First-principles data

amorphous Ta2O5 with 4.7 × 10¹⁴ OH groups/cm², reaction O-AlMe2* + H2O → O-AlMe(OH)* + CH4 (co-reactant's ligand exchange; following O-H* + AlMe3 → O-AlMe2* + CH4; the grafted Al is bonded to one O and one OH of the surface), lateral cell size 1.27 nm²
functional: transition-state theory on r2SCAN+rVV10
remark: this method missed its lab check on barriers; a lower path may exist; one patch of a glass that a learned potential made
lg(k/s⁻¹) for passage over the barrier from the adsorbed state at 400 °C: 5.1

CH3 adsorbed on Co/Si-terminated CoSi(100) precovered with 2.6 acac per nm², 1.56 nm² cell, acac: acetylacetonate
functional: RPBE//rev-vdW-DF2
remark: the same calculation in rev-vdW-DF2 missed its lab check on clean surfaces
adsorbate binding energy (negative = attractive): -0.85 eV

interstitial oxygen in amorphous gallium zinc oxide (Ga:Zn = 5:1)
functional: HSE06
remark: a learned potential made the glass; not checked against measurements; a lower hop is often missed
standard deviation over sites of the lowest single-hop barrier (charge -2, the spare oxide ion moves on): 0.29 eV

alpha-quartz SiO2 in P3221, Ga on Si's site next to Zr on Si's site, charge 0, spin 1/2, about C1 symmetry, nucleus: Zr with 4 O at 1.90 to 2.05 Å, part of the defect, 2.05 Å from the atom with the most spin
functional: PBEsol on HSE06 geometries
remark: HSE06, which gave the structure, may spread the hole too far; the isotropic part is numerically unsure by about 3 MHz; the isotropic part lacks core polarization
isotropic ⁹¹Zr HFCC: 14.1 MHz

ZrSi2 in Cmcm, F migration by the interstitial mechanism, in the slowest direction, along [010]
functional: PBEsol + harmonic transition-state theory on rescaled r2SCAN geometries and vibrations
remark: not checked against measurements; most of the impurity would be trapped at vacancies, so a measured diffusivity would be lower
log10 diffusivity (m²/s, T = 100 °C): -22.4
log10 diffusivity (m²/s, T = 400 °C): -14.9
log10 diffusivity (m²/s, T = 800 °C): -11.5
Arrhenius activation energy Ea of diffusion at 400 °C: 1.23 eV
log10 of the diffusion pre-exponential factor D0 (m²/s) at 400 °C: -5.7

beta-Si3N4 in P63/m, Hf on Si's site next to Si on N's site, charge -2, spin 1/2, on the N site with 3 Si at a mean 1.74 Å, about C1 symmetry, nucleus: N with 3 Si at 1.70 to 1.81 Å, 4.16 Å from the atom with the most spin
functional: HSE06
smallest-magnitude principal value of the ¹⁴N hyperfine tensor: 18.2 MHz
¹⁴N A-tensor eigenvalue of intermediate magnitude: 18.3 MHz
principal ¹⁴N hyperfine coupling constant of largest magnitude: 24.7 MHz
core polarisation term of the ¹⁴N isotropic HFCC: -1.75 MHz

hafnium zirconate (HfZrO4) in No. 7, Co-on-Hf substitution, polar orthorhombic phase, Hf and Zr in alternate (001) planes, charge -3, spin 1, about C1 symmetry, nucleus: O with 1 Hf at 2.08 Å, 2 Zr at 2.11 to 2.17 Å and 1 Co at 2.35 Å, 2.35 Å from the atom with the most spin
functional: r2SCAN on HSE06 geometries
¹⁷O quadrupole coupling constant: 1.17 MHz
local spin population from Voronoi analysis: 0.018 electrons

m-HfO2(001) on a-SiO2, interstitial H (charge -1; 0.4 Å into the monoclinic HfO2 from the interface; nearest its centre are H at 0.0 Å, Hf at 1.9 Å and Hf at 2.0 Å) in a stack
functional: PBEsol on HSE06 geometries
remark: atoms' shifts narrowly missed their lab check; one small model of the interface
defect-induced chemical shift of the oxygen 1s binding energy (initial state, one atom, higher-valued of 2 environments at 2.5 Å from the defect centre): -0.34 eV
defect-induced initial-state Si 2p core-level shift for one atom 2.6 Å from the defect center: -0.40 eV
defect-induced initial-state O 1s core-level shift for one atom 2.7 Å from the defect center: -0.44 eV
defect-induced initial-state O 1s core-level shift for one atom 3.0 Å from the defect center: -0.37 eV
defect-induced initial-state Si 2p core-level shift for one atom 3.2 Å from the defect center: -0.42 eV
defect-induced initial-state O 1s core-level shift for one atom 3.3 Å from the defect center: -0.33 eV

amorphous In-Ga-Zn oxide (In:Ga:Zn = 1:1:4), O atom (bonded to 1 In, 1 Ga and 1 Zn; 3.13 Å from the defect) at an O vacancy (charge 0; the missing O was bonded to 1 In, 1 Ga and 2 Zn; nearest metals Ga at 1.6 Å, Zn at 1.7 Å, In at 2.1 Å, Zn at 2.6 Å and Ga at 3.3 Å)
functional: r2SCAN
remark: such values missed their lab check; a learned potential made the glass
nuclear quadrupole coupling constant C_Q of ¹⁷O: 3.85 MHz
asymmetry parameter η of the electric field gradient tensor: 0.79

2H-phase MoSe2 (P63/mmc) with 2.08% I-for-Se substitution (dopant concentration 6.7×10²⁰ cm⁻³), layered bulk, neutral dopants in a periodic supercell, undoped r2SCAN+rVV10 lattice parameters, without SOC
functional: HSE06 on r2SCAN+rVV10 geometries
remark: not checked against measurements; unreliable, as the coarse k-mesh may polarize the carriers falsely; its carriers are neither clearly free nor bound
energy of the minority-spin valence band edge relative to the majority-spin edge: 0.046 eV

hexagonal wurtzite Al0.67Sc0.33N with 8.33% anion-site As doping, zero external stress, single Al32Sc16N44As4 SQS cell, lowest-lying free (unconstrained) switching path found, 48-f.u. cell
functional: HSE06 on r2SCAN+rVV10 geometries
calculated bandgap (at the transition state): 2.54 eV

interstitial H near the interface of Al2O3 on cation-terminated In0.5Ga0.5As(001), 0.4 Å into the amorphous Al2O3 from interface 1, the upper cation-terminated (001) face of In0.5Ga0.5As against Al2O3, bonded to 1 O at charge +1, bonded to 1 In at charge -1
functional: TASK
remark: one site in one model; a metastable level in HSE06; includes a wider rearrangement of the stack; the H stays a proton, with its electrons on the stack's own atoms; not converged with the cell's size; a charge may be bound only by the small cell; the same calculation in HSE06 missed its lab check
Fermi level position above the In0.5Ga0.5As VBM where the stable charge state changes between 0 and -1: 0.18 eV

4H-carborundum, P–Ti complex (P_C–Ti_Si), 4H polytype, charge 0, spin 1/2, on the quasi-cubic site of C and the quasi-cubic site of Si, about Cs symmetry, nucleus: C with 3 Si at 1.83 to 1.84 Å and 1 Ti at 2.04 Å, 2.04 Å from the atom with the most spin, mean of 2 alike
functional: HSE06
remark: not fully relaxed
carbon-13 contact hyperfine coupling: -7.64 MHz
¹³C anisotropic hyperfine parameter b (A∥ = a + 2b): 2.36 MHz
local spin population from Voronoi analysis: 0.026 electrons
PAW-sphere s spin population of the atom: -0.001 electrons
PAW-sphere p spin population of the atom: 0.004 electrons

bixbyite-In2O3(001)/a-Al2O3 heterostructure, added W atom (bonded to 6 O at 1.77 to 2.52 Å; 1.0 Å into the bixbyite In2O3 from the interface) at W on In's site with added H (charge +3; spin moment 1 μB; at the interface) in a stack
functional: HSE06 ΔSCF
remark: atoms' shifts narrowly missed their lab check; one small model of the interface; the mean of any spin-split line; includes a wider rearrangement of the stack
core-level W 4f7/2 binding energy (from the valence band maximum of bixbyite In2O3, calibrated to one measured line): 32.67 eV

interstitial hydrogen in amorphous indium germanium oxide (In:Ge = 5:1), -1 charge state, Ge–OH–In hydroxyl, d(Ge–O) = 1.89 Å, d(In–O) = 2.27 Å, d(H···O) = 2.0 Å to the next O
functional: r2SCAN
remark: a learned potential made the glass; this method's wavenumbers just missed their lab check
O-H stretching mode frequency (harmonic): 3538 cm-1
O-H bond length: 0.975 Å
Bader charge on H: 0.61 e

reaction Sc(MeCp)* → Sc* + (MeCp)* on Sc/Si-terminated ScSi(010) (axes c < a < b)
functional: rev-vdW-DF2
remark: this method puts whole depositions too far uphill
ΔE_rxn (species adsorbed separately): 0.67 eV

indium interstitial in amorphous Cu50Ta50, starting positions at the largest voids, after relaxation, mean over sites
functional: r2SCAN
remark: a learned potential made the glass
QB(In) at the TS of the lowest-Ea hop: -0.02 e
volume enclosed by the zero-flux surfaces around In at the lowest-barrier hop's saddle point: 17.9 Å^3
magnetic moment of In at the saddle point of the lowest-barrier hop: 0 μB
nearest-neighbour distance of In at the saddle point of the lowest-barrier hop: 2.45 Å

H-terminated Si0.5Ge0.5(100)-(2×1) (one H per dimer atom), surface Si atom (bonded to 3 Ge, and to N of the adsorbate; level with the adsorbate-free surface's top heavy atom) beside reacted NH (turned into NH2 (with H from the slab, on Si)), surface coverage 0.82 nm⁻²
functional: r2SCAN+rVV10
remark: one random arrangement of the alloy; other products may be lower
d_min(Si–Ge): 2.38 Å
longest Si–Ge bond length: 2.47 Å
r(Si_surf–N_ads): 1.72 Å

SiO2 on 4H-SiC(1-100), Si atom (bonded to 3 C at 1.85 to 1.92 Å; 1.9 Å from the defect's centre; 5.6 Å into the 4H-SiC from the interface) at a C vacancy (charge 0; 5.6 Å into the 4H-SiC from the interface) in a stack
functional: HSE06 ΔSCF
remark: atoms' shifts narrowly missed their lab check; one small model of the interface; the frozen core made Si's shifts 12% too large in test molecules
Si 2p BE shift vs. the same atom without the defect: -0.54 eV

(110) surface of MgF2, ligand transfer F* + B(CH3)3 → CH3* + BF(CH3)2, which hands CH3 to a top Mg atom (originally bonded to 5 F), A = 1.58 nm² per surface cell
functional: RPBE//r2SCAN+rVV10
remark: r2SCAN+rVV10 missed its lab check on barriers; a lower path may exist
E(TS) − E(adsorbed state): 2.19 eV
energy of the TS referenced to the separated reactants: 2.41 eV
reverse activation energy from the adsorbed products: 0.26 eV

a-InGaZnO4 with OH coverage of 6.9 nm⁻², O atom (in C6H19N3OTa; bonded to H and Ta) of the adsorbed product of the step O-Ta(NMe2)4* + H2O → O-Ta(NMe2)3(OH)* + HNMe2 (earlier: Ta(NMe2)5 binds at O-H and loses NMe2 as HNMe2), surface coverage 0.86 nm⁻²
functional: r2SCAN+rVV10
remark: one small patch, and a learned potential made the glass; the surface is metastable, as it has a lower form; the product may have lower forms
O–H bond length: 0.96 Å
O–Ta bond length: 1.95 Å
height above the topmost non-hydrogen atom of the adsorbate-free surface: 2.2 Å

tetragonal perovskite barium metatitanate, vanadium-on-Ti substitution
functional: DD-RSH-CAM
remark: the perfect host is probably unstable at 0 K
d_min(V–O), q = +1: 1.68 Å
V dopant offset from the lattice site at q = +1: 0.09 Å
d_min(V–O), q = 0: 1.68 Å
V dopant offset from the lattice site at q = 0: 0.02 Å
d_min(V–O), q = -1: 1.93 Å
V dopant offset from the lattice site at q = -1: 0.05 Å

moly disilicide (MoSi2) in No. 139, H hopping between interstitial positions
functional: r2SCAN
remark: not checked against measurements
energy barrier to diffusion parallel to the (001) plane uncorrected for zero-point vibrations: 0.36 eV
zero-point-corrected activation energy for migration in the (001) plane: 0.36 eV

vacant Si site near the boundary between Al2O3 and a Si(001) substrate, 4.6 Å inside the Si at interface 1, the upper (001) face against Al2O3, a site bonded to 4 Si, Fermi level at Si VBM, with Si as reservoir
functional: r2SCAN
remark: one site in one model; the defect moves or rebonds away from this site; a nearby site is lower; a lower state of another sort isn't counted; not checked against measurements
E^f (q = -2): 4.34 eV

rutile (titanium(IV) oxide), F–F complex (F_O–F_O), charge 0, spin 1, about C2 symmetry, nucleus: O with 3 Ti at 1.87 to 2.03 Å, 2.03 Å from the atom with the most spin, mean of 2 alike
functional: HSE06
¹⁷O Fermi contact term: 3.01 MHz
uniaxial hyperfine constant b of the oxygen-17 nucleus (A∥ = a + 2b): -1.36 MHz
local spin population from Voronoi analysis: 0.014 electrons
PAW-sphere s spin population of the atom: -0.001 electrons
PAW-sphere p spin population of the atom: -0.008 electrons

wurtzite CdS (P63mc) with Br on 1.39% of the S sites (2.8×10²⁰ cm⁻³), periodic array of neutral dopants, at the undoped r2SCAN+rVV10 lattice, no spin-orbit coupling
functional: r2SCAN
remark: not checked against measurements
shift caused by doping in the lowest of the levels split from the top of the valence band: -0.249 eV
Bloch spectral weight of the lowest level of the split VBM: 8 %
doping shift ΔEv of the second-lowest-energy component of the split VB edge: 0.002 eV
Bloch spectral weight of the second level of the split VBM in order of increasing energy: 90 %

α-gallium mononitride, Mo at an interstitial site, charge +2, spin 1, about Cs symmetry, nucleus: Mo with 6 N at 2.08 to 2.43 Å and 5 Ga at 2.31 to 2.69 Å, part of the defect and with the most spin
functional: PBEsol on HSE06 geometries
local spin population from Voronoi analysis: 1.334 electrons

pristine W(110), band of the up-and-down vibration of H bonded to three W (mixed with the in-plane vibration of H bonded to three W; one mode per cell) at the reacting site after the step EtSH → SEt* + H* (EtSH dissociates at a bond to H), A_cell = 1.1 nm²
functional: rev-vdW-DF2
remark: such values missed their lab check in r2SCAN+rVV10; the product may have lower forms
ν̃_harm: 1233 cm-1

amorphous ternary oxide containing gallium and zinc in a mole ratio of 1 to 5, O atom (bonded to 3 Zn; 2.86 Å from the defect) at interstitial H (charge +1; as a hydroxyl; nearest metals Ga at 2.5 Å, Zn at 2.6 Å, Zn at 2.9 Å, Zn at 2.9 Å and Zn at 3.0 Å)
functional: HSE06 on r2SCAN geometries
remark: such values missed their lab check; a learned potential made the glass
nuclear quadrupole coupling constant C_Q of ¹⁷O: 4.17 MHz

Ca and Hf co-doped wurtzite AlN (8.33% and 8.33% of cation sites, respectively), (0001) film, 0% biaxial strain, one Al40Ca4Hf4N48 SQS, lowest-barrier unconstrained switching path found, 48 f.u.
functional: r2SCAN+rVV10
VTS per cation: 22.64 Å^3
c/a ratio at the transition state: 1.591
calculated bandgap (at the transition state): 3.12 eV

bare Mo(110) surface, C atom (bonded to 3 F, and to Mo of the surface) of intact adsorbed CF3, surface coverage 0.89 nm⁻²
functional: RPBE ΔSCF on r2SCAN+rVV10 geometries
remark: not checked against measurements
XPS chemical shift of C 1s vs. C bonded to 4 H in CH4(g) (adsorbate-free surface work function added): 3.15 eV

amorphous In-Ga oxide (In:Ga = 1:2), 12 O atoms (those within 4 Å of the defect) at an O vacancy (charge +2; the missing O was bonded to 1 In and 2 Ga; nearest metals Ga at 2.1 Å, Ga at 2.4 Å, Ga at 2.8 Å, In at 3.2 Å and Ga at 3.4 Å)
functional: r2SCAN
remark: not checked against measurements; a learned potential made the glass; includes a lasting rearrangement of the glass; without the cell's charged background, about 0.2 eV higher per unit of positive charge
mean O 1s ΔBE (initial state, same atoms, defective minus defect-free): 0.09 eV